{"compound": "Ga2AlAsSb2", "space_group": "P3m1, No. 156", "system": "+0.75% uniaxial strain parallel to [0001]", "method": "r2SCAN meta-GGA", "⟨ε_⊥⟩ [%]": -0.146}
{"compound": "MgLiCuSnSe4", "space_group": "I-4", "method": "rSCAN", "remark": "doubtful: it includes the strain energy of another functional's geometry", "ΔH_f [eV/atom]": -0.85}
{"compound": "ordered Zn0.25Cd0.25Hg0.5S", "space_group": "I-4, No. 82", "method": "CAM-B3LYP", "theoretical band gap [eV]": 3.91}
{"compound": "ordered HgS0.8Se0.2", "space_group": "I4/mmm, No. 139", "method": "DFT-LDA", "density of states within about 0.2 eV of the Fermi energy [states/eV per atom]": 0.454}